Calculated properties

At the PBE level, SiZr2GeO8 (P-4m2) shows a mean electron effective mass of 0.31 electron masses.

According to vdW-DF-cx, spinel CdS4Y2 (Fd-3m) has a mean electron effective mass of 0.22 electron masses.

According to AM05, rhombohedral HfO6SnZn2 (R3) (+1.5% shear strain between [0001] and [11-20]) has a mean electron effective mass of 0.28 electron masses.

At the PBE+D3(BJ) level, hexagonal Al2NP (P-6m2) shows a mean electron effective mass of 0.13 electron masses.

At the PBE level, tetragonal O8Si2TaY (I-4) (remark: doubtful) shows a mean electron effective mass of 4.38 electron masses.

At the PBEsol level, monoclinic tantala (Cm) (+4.5% uniaxial strain along [001], other dimensions held) shows a mean electron effective mass of 2.25 electron masses.

According to rev-vdW-DF2, Ge8SSe4Te3 (Pm) (+1.5% uniaxial strain along [010]) (remark: doubtful) has a mean electron effective mass of 0.27 electron masses.

According to PBEsol+U, tetragonal Ba3HfO9Ti2 (P4/mmm) has a mean electron effective mass of 0.69 electron masses.